Crystal	Symmetry	Case	Method	Remark	Result
gaseous FeI(CO)4	-	name: tetracarbonyliodoiron	B2GP-PLYP-D3(BJ)//ωB97X-D3(BJ)	not checked against measurements; the double hybrid and the other functionals disagree	adiabatic electron affinity 4.04 eV
beta-silicon nitride	P6_3/m, no. 176	Ti_Si–V_N, charge -1, on the N site with 3 Si at 1.73 Å, atom: Ti with 3 N at 1.96 to 2.08 Å and 1 Si at 2.51 Å, part of the defect	PBEsol ΔSCF on r²SCAN geometries	such values missed their lab check, which had only other elements	Ti 2p binding energy minus that of titanium substituting for silicon in charge state 0 -1.65 eV
S-site-doped 2H-WS2 (P63/mmc) with an atomic ratio P/(S + P) of 2.08% (7.7×10²⁰ cm⁻³)	-	bulk layered structure, periodically repeated neutral impurities, r2SCAN+rVV10 lattice of the pure host, spin-orbit coupling not included	TASK on r²SCAN+rVV10 geometries	not checked against measurements	energy of the conduction valley at 0.25 of the way from K to H relative to the band edge (undoped host) 0.022 eV; change on doping in the energy of the conduction valley at 0.25 of the way from K to H relative to the band edge 0.010 eV
amorphous silicon oxycarbide with 9% C and no H (modelled as Si42C10O64)	-	one N2 molecule, at one cell's bottleneck, in a ring of 7 Si and 7 O atoms, centred 2.31 Å from the nearest atom of the undisturbed glass, closest contact N to O 2.52 Å	PBE0-D3(BJ) on r²SCAN+rVV10 geometries	not checked against measurements; the glass is a bond-switching model; for the intact gas, which may also react with the glass	activation energy for permeation, from the gas phase to the top of the easiest path through the glass 0.85 eV; diffusion energy barrier ΔE_diff (top of the easiest pathway through the glass, with the lowest-energy site as zero) 1.16 eV
substitutional Si on the W site in amorphous W2N	-	averaged over sites	RPBE on r²SCAN geometries	not checked against measurements; a learned potential made the glass; some hops end in hardly any well; some hops differ from the host atom's; sites were chosen for an easy hop of the host's atom	vacancy-hop activation energy relative to W self-diffusion (migration barrier difference minus binding energy) -0.39 eV
NbNiP2	Pnma, no. 62	structure optimized with r2SCAN, axes chosen so that c > a > b	GGA-PBEsol	-	a-axis ρ₀λ figure of merit in the constant-mean-free-path approximation 21.7 ×10⁻¹⁶ Ω m²; product of bulk resistivity and electron mean free path for current along b, with constant mean free path 24.8 ×10⁻¹⁶ Ω m²; ρ₀λ product along c (constant mean free path approximation) 30.3 ×10⁻¹⁶ Ω m²; resistivity × mean free path (constant MFP, based on direction-averaged conductivity) 25.1 ×10⁻¹⁶ Ω m²
amorphous-phase InGaZnO4	-	O atom (neighbours Zn at 1.89 Å (which has 3 O), In at 2.04 Å (6 O), In at 2.13 Å (5 O); 3.41 Å from the defect) at an O vacancy holding one H (charge 0; as H on metal; the missing O was bonded to 1 In, 1 Ga and 1 Zn; nearest metals In at 1.9 Å, Zn at 2.0 Å, Ga at 2.3 Å, In at 2.8 Å and In at 3.5 Å)	LAK on r²SCAN geometries	a learned potential made the glass; it may ionize in a larger cell; this form is never the stable one in HSE06	N_s↑ − N_s↓ in the atom's PAW sphere 0.007 electrons; p component of the local spin magnetization in the PAW sphere 0.044 electrons
free-standing (011) slab of polar orthorhombic (Pca21) ZrO2 with 8 cation layers	-	polar axis: c, adsorbed H2O: 2 per face, cell area: 38 Å²	r²SCAN+rVV10	not checked against measurements; includes the effect of the field from its faces' net charge; it may have no barrier to the lower form; only metastable	surface excess energy per unit area relative to the parent crystal and gaseous H2O at 0 K, averaged over both sides 0.492 J/m2; energy measured from the monoclinic (P21/c) bulk and a reservoir of free H2O at 0 K 180.0 meV per cation; ΔE above the lowest-energy configuration found for the same film 27 meV per cation